Simulation summary

We ran the RPA on formation and cohesion (on r²SCAN's orbitals) on triclinic NaC2H3N4·2H2O (P-1) and found that its ΔEf^RPA is -0.46 eV/atom and its cohesive energy E_coh from ACFDT-RPA is 3.93 eV/atom. When Sc5Bi4Se (I4/mmm) is calculated with DFT-r2SCAN, the elastic shear modulus is 38 GPa and the Young's modulus of elasticity is 97 GPa. We ran DFT-r2SCAN on Ti6MoCo5 (Immm) and found that its maximum atomic magnetic moment μ_max is 1.35 μ_B, its μ_0M_s is 0.22 T, its magnitude of the spin polarisation P at the Fermi energy is 60 % and its magnetic energy difference ΔE = E_other − EFM (lowest-energy other order) is 47 meV per magnetic atom. We ran r²SCAN+rVV10 on the (010) surface of Ag2HgSiTeS3 (Cm) and found that its γ_surf is 0.46 J/m^2. When hexagonal Cu2Ta (P6/mmm) is calculated with DFT-r2SCAN, the ρ_calc is 12.68 g/cc, the ΔE vs. competing phases is 33 meV/atom, the cohesive energy is 5.20 eV/atom and the DOS at EF is 0.30 per eV per atom. When Rb3AuSn4 (Pmmn) is calculated with HSEsol, the formation energy per atom is -0.33 eV/atom. When tetragonal GeHgNa2Se4 (I-42m) is calculated with DFT-r2SCAN, the net magnetization is 0.00 μB/atom. We ran DFT-r2SCAN on trigonal BaCl6Mg2 (P-31m) and found that its net magnetization is 0.00 μB/atom.